the reaction SiHCl3* → SiHCl2* + Cl* on Si-terminated TaSi2(10-12) precovered with 6.5 I per nm², 1.53 nm² cell; harmonic transition-state theory on RPBE//rev-vdW-DF2 (remark: the surface itself rearranges; the layer rearranges into a higher form than its reference, and a lower one may exist; the search may have missed a lower arrangement of the layer); log10 of the reaction probability per collision from the gas (300 °C, if the layer doesn't block it) -40.2
hydroxylated wurtzite ZnO(0001) (5.6 bridging OH/nm²), O atom (bonded to C, and to Zn of the surface; O-C 1.17 Å, O-surface Zn 2.27 Å) of intact adsorbed Mo(CO)6, adsorbed at a surface density of 0.92 × 10¹⁴ per cm²; r2SCAN ΔSCF on r2SCAN+rVV10 geometries (remark: its lab check passed, but had no case like this; the slab has an unscreened polarization field; a bond of the surface opens); final-state (screening) part of the O 1s shift (relative to the substrate's own line) 0.43 eV
HfO₂/Ge(001) interface with a nearby oxygen vacancy, 1.2 Å into the amorphous HfO2 from interface 1, the upper (001) face of Ge against HfO2, total charge +1, reaction: H in the O vacancy → the vacancy + H on a nearby anion; HISS (remark: one path at one site in one model; not checked against measurements); forward barrier 0.42 eV
clean MgO(100) surface, ligand transfer O* + PCl3 → O-PCl2* + Cl*, which hands Cl to a top Mg atom (originally bonded to 5 O), 1.41 nm² supercell; r2SCAN+rVV10 (remark: not checked against measurements); adsorption energy before reaction (negative if bound) -1.59 eV; reaction energy (from the separated reactants to the product) -1.10 eV
aminated m-HfO₂(001) with 3.8 bridging NH₂/nm² and 3.8 bridging OH/nm², surface Hf atom (bonded to 6 O; 1.7 Å below the adsorbate-free surface's top heavy atom) beside intact adsorbed O3, adsorbed at a surface density of 0.95 × 10¹⁴ per cm²; r2SCAN+rVV10 (remark: the surface is metastable, as it has a lower form; at best metastable, as a reacted form is lower; a bond of the surface opens); shortest bond length Hf-O 1.99 Å; longest bond length Hf-O 2.21 Å
intermediate in the gas-phase ligand-exchange reaction CoCl₂ + SiH₂Cl₂ → CoHCl + SiHCl₃, quartet, with both the old and the new bonds, off the path; PW6B95-D3(BJ)//ωB97X-D3(BJ) (remark: not checked against measurements); enthalpy at 298 K relative to the separated reactants 26.5 kJ/mol
ZnF₂(110) carrying one additional ZnF₂ formula unit, reaction Zn(HCOO)* + F* + HCOOH(g) → Zn(HCOO)2* + HF(g) at the added Zn atom (originally bonded to 5 F), 1.65 nm² supercell; rev-vdW-DF2//r2SCAN+rVV10 (remark: not checked against measurements); reaction energy of the ligand's uptake -0.42 eV
dissociation of adsorbed Cu(CH₃CH(CH₃)NC(CH₃)NC(CH₃)CH₃) into adsorbed Cu and adsorbed CH₃CH(CH₃)NC(CH₃)NC(CH₃)CH₃ on Al/Cu-terminated θ-CuAl₂(101); optB88-vdW//rev-vdW-DF2 (remark: this method puts whole depositions too far uphill); reaction energy (each species adsorbed separately) -0.20 eV
crystalline BP (F-43m) containing 6.25 Be_B impurities per hundred B sites (2.7×10²¹ cm⁻³), periodic neutral impurities, r2SCAN lattice of the undoped host, spin-orbit coupling neglected; TASK on r2SCAN geometries (remark: the same calculation in HSE06 missed its lab check); optical effective mass (undoped host with as many holes in rigid bands) 0.403 m_e; unscreened plasma energy (undoped host with as many holes in rigid bands) 3.03 eV
sinoite (disilicon dinitride oxide), vanadium-for-silicon substitution, charge 0, spin 1/2, about C1 symmetry, nucleus: O with 1 Si at 1.62 Å and 1 V at 1.75 Å, 1.75 Å from the atom with the most spin; r2SCAN on HSE06 geometries; quadrupole coupling eQVzz/h of ¹⁷O -2.80 MHz; net spin on the atom (in its Voronoi cell) 0.006 electrons
acetic acid adsorbed on Si(111), with one OH on each top Si atom, coverage 0.87 per nm², intact; r2SCAN+rVV10 (remark: an idealized termination); deformation energy of the surface 0.29 eV; deformation energy of the adsorbate 0.06 eV; interaction energy of the deformed adsorbate and surface -1.19 eV; nonlocal dispersion term of the adsorption energy -0.22 eV
AlN(101̄0) surface carrying 8.6 adsorbed fluorine atoms per nm², with no adsorbates beforehand, removal of one surface atom as AlF3(g), 0.93 nm² supercell; HSE06//r2SCAN+rVV10 (remark: not checked against measurements; a rebuilt layer, which a real surface needn't reach; an upper bound); removal energy (at the easiest site found, with any ligands taken from the surface) 4.95 eV
Al-substituted polar orthorhombic Hf₀.₅Zr₀.₅O₂ with Al on 6.25% of cation sites and 1.56% of the O sites vacant to compensate it, (001) layer under equibiaxial strain of +1%, one Hf₁₅Zr₁₅Al₂O₆₃ special quasi-random cell, domain-wall-free switching through Pbcm with oxygen displaced across the cation layers; r2SCAN+rVV10; mean travel of the anions relative to the cations 0.777 Å; effective charge of an anion over its travel -2.04 e
gas-phase protolysis Ir(EtCp)(CO)2 + CH3OH → Ir(CH3O)(CO)2 + EtCpH, EtCpH: 1-ethylcyclopentadiene; ωB97M-V//ωB97X-D3(BJ) (remark: this method missed its lab check on transition metals' reaction enthalpies); reaction enthalpy at 298 K 169.0 kJ/mol; Gibbs energy of reaction at 100 °C and 1 bar 158.6 kJ/mol; Gibbs energy of reaction at 200 °C and 1 bar 155.8 kJ/mol; Gibbs energy of reaction at 300 °C and 1 bar 153.1 kJ/mol; Gibbs energy of reaction at 400 °C and 1 bar 150.5 kJ/mol
amorphous In-Zn oxide (In:Zn = 1:5), Zn atom (bonded to 5 O; 3.38 Å from the defect) at interstitial H (charge -1; as H on metal; nearest metals Zn at 1.6 Å, Zn at 1.9 Å, Zn at 2.1 Å, Zn at 3.0 Å and Zn at 3.1 Å); LAK on r2SCAN geometries (remark: such values missed their lab check; a learned potential made the glass; usually not the lowest form at this charge); quadrupole coupling C_Q of ⁶⁷Zn 9.0 MHz
amorphous HfO2 on amorphous In3GaZn2O8, Hf atom (bonded to 7 O at 2.03 to 2.30 Å; bonded to the added O; 3.2 Å into the amorphous HfO2 from the interface) at interstitial O (charge -2; 2.7 Å into the amorphous HfO2 from the interface) in a stack; r2SCAN ΔSCF on HSE06 geometries (remark: atoms' shifts narrowly missed their lab check; one small model of the interface; includes a wider rearrangement of the stack; atoms move off their sites; the frozen core made Hf's shifts 21% too large in test molecules); core-level Hf 4f binding-energy shift (relative to the mean line inside the amorphous HfO2 without the defect) -0.21 eV
one Y atom on free-standing graphene with a six-atom hole (one ring) whose 6 rim atoms each carry one F; RPBE on r2SCAN+rVV10 geometries (remark: not checked against measurements; a trap on the path costs more to leave; leaving the opening costs more); barrier to pass through the sheet from where it lands 0.22 eV
baddeleyite (zirconium dioxide), F_O-Cl_O pair, charge +1, spin 1/2, on the O site with 3 Zr at a mean 2.09 Å and the O site with 3 Zr at a mean 2.09 Å, about C1 symmetry, nucleus: Zr with 7 O at 2.05 to 2.26 Å, 3.23 Å from the atom with the most spin; DD-PBE0 on HSE06 geometries; net spin on the atom (in its Voronoi cell) 0.048 electrons
HfZrO4 (space group Pc), N on O's site next to W on Hf's site, polar orthorhombic phase, Hf and Zr in alternate (001) planes, charge -1, spin 1, on the O site with 2 Hf and 2 Zr at a mean 2.19 Å, about C1 symmetry, nucleus: Zr with 6 O at 2.11 to 2.33 Å and 1 N at 2.18 Å, 3.35 Å from the atom with the most spin; r2SCAN on HSE06 geometries; net spin on the atom (in its Voronoi cell) 0.017 electrons
amorphous Ga₂O₃, O atom (neighbours Ga at 1.83 Å (which has 4 O), Ga at 1.89 Å (5 O), Ga at 2.14 Å (5 O); 1.59 Å from the defect) at an O vacancy (charge +2; the missing O was bonded to 3 Ga; nearest metals Ga at 1.4 Å, Ga at 2.0 Å, Ga at 2.3 Å, Ga at 2.7 Å and Ga at 3.3 Å); LAK on r2SCAN geometries (remark: such values missed their lab check; a learned potential made the glass); quadrupole coupling C_Q of ¹⁷O 6.00 MHz; field-gradient asymmetry η 0.55
Al (space group Fm-3m), Ir migration by the vacancy mechanism, on Al's site, paired with a vacancy of Al; DFT (r2SCAN); magnetic moment of Ir (in the lowest state) 0 μB; relaxation volume (in the lowest state) -12.0 Å³; shortest Ir-Al distance (in the lowest state) 2.66 Å
the reaction WO2Cl2* + Si(CH3)3* → WO2Cl* + SiCl(CH3)3* on W(110); optB88-vdW//rev-vdW-DF2 (remark: this method puts whole depositions too far uphill; a pose with a barely broken bond is lower); reaction energy (each species adsorbed separately) 0.68 eV
single CH₄ on free-standing 1L h-BN (one molecule) with a 13-atom vacancy of the three hexagons about one B, each of the 9 rim atoms bonded to one H, saddle-point configuration for penetration; HSE06-D3(BJ) on r2SCAN+rVV10 geometries; computed gap between the filled and empty levels at Γ (in a periodic sheet of 92 atoms) 5.70 eV
wurtzite beryllium oxide (space group P6₃mc), Pdᵢ, ground-state configuration along the migration path; hybrid DFT (HSE06) (remark: not checked against measurements); relaxation volume (charge 0) 22.6 Å³
C on Si's site near the interface of SiO2 on 4H-SiC(1-100), 1.3 Å into the 4H-SiC from interface 2, at a site bonded to 3 C + 1 O; hybrid DFT (HSE06) (remark: one site in one model; includes a wider rearrangement of the stack; its rebonding leaves an atom further out short of a bond; this method missed its lab check); effective correlation energy U (charge +1) 0.75 eV
gaseous GeCl3OCH(CH3)2; ωB97X-D3(BJ); dipole moment 2.09 D
interstitial H near the interface of Si3N4 on the polar faces of Al0.25Ga0.75N, 2.0 Å into the Al0.25Ga0.75N from interface 2, the N face, (000-1), of Al0.25Ga0.75N against Si3N4, bonded to 1 N at charge +1, bonded to 3 Al at charge -1; hybrid DFT (HSE06) (remark: one site in one model; this method missed its lab check); transition level above valence band of Al0.25Ga0.75N (+1/-1) 3.17 eV; transition level below conduction band of Al0.25Ga0.75N (+1/-1) 0.55 eV; transition level above valence band of amorphous Si3N4 (+1/-1) 2.71 eV; transition level below conduction band of amorphous Si3N4 (+1/-1) 1.74 eV
Aurivillius-phase SrBi2Ta2O9 (space group Cmc21), Li on Sr's site; DFT (r2SCAN); Bader charge of the Li atom (defect charge +1) 0.93 e; Bader charge of the Li atom (defect charge -1) 0.93 e
clean β-Si₃N₄(101̄0) slab, C atom (bonded to O, and to 2 N of the surface) of intact adsorbed CO, adsorbed at a surface density of 0.76 × 10¹⁴ per cm²; r2SCAN+rVV10 (remark: a bond of the surface opens); bond length C-O 1.19 Å; bond length C-N (to the surface) 1.44 Å; height above the adsorbate-free surface's top heavy atom 0.8 Å
Ge dangling bond (backed by two Ge and one Si) with added Cl near the interface of SiO2 on relaxed Si0.25Ge0.75(001), depth in Si₀.₂₅Ge₀.₇₅ = 0.5 Å, relative to interface 2; DFT (r2SCAN) (remark: one site in one model; the site was built around H, so may be tight; a lower structure may be missing; not checked against measurements); binding energy (positive if bound) relative to a free Cl atom (charge 0 before and after) 3.44 eV; binding energy (positive if bound) relative to a free Cl atom (Fermi level at the VBM of Si0.25Ge0.75) 3.24 eV; binding energy (positive if bound) relative to a free Cl atom (Fermi level at mid-gap of Si0.25Ge0.75) 3.00 eV; binding energy (positive if bound) relative to a free Cl atom (Fermi level at the CBM of Si0.25Ge0.75) 2.76 eV
pre-reaction complex of the gas-phase protonolysis Zr(N(CH₃)₂)4 + CH₃OH → Zr(N(CH₃)₂)3(CH₃O) + HN(CH₃)₂, singlet spin state; r2SCAN-D4//ωB97X-D3(BJ) (remark: not checked against measurements); enthalpy at 298 K relative to the separated reactants -40.0 kJ/mol
crystalline AlP (F-43m) containing 6.25 S_P impurities per hundred P sites (1.5×10²¹ cm⁻³), periodically repeated neutral dopants, lattice constants fixed at the undoped r2SCAN values; DFT (r2SCAN) (remark: not checked against measurements); change from spin-orbit coupling in the Fermi level's depth in the band (undoped host with as many electrons in rigid bands) 0.000 eV